1. silicon (Si), Hfᵢ, charge 0, spin 1, about C3v symmetry, nucleus: Si with 4 Si at 2.31 to 2.46 Å and 1 Hf at 2.52 Å, 2.52 Å from the atom with the most spin, mean of 3 alike: DD-PBE0 on HSE06 geometries (remark: the ground state is unsure; sensitive to the k-mesh; the isotropic part lacks core polarization) isotropic ²⁹Si hyperfine coupling a -15.0 MHz, axial ²⁹Si hyperfine coupling b (A∥ = a + 2b) -0.79 MHz